PBE0-D3(BJ) gives gaseous BiH2(SiMe3) a Bi-H distance (centre to ligand) of 1.788 Å, a Bi-Si distance (centre to ligand) of 2.669 Å, an intrinsic atomic orbital charge on the central Bi of 0.11 e and a Bader charge on the central Bi of 0.44 e.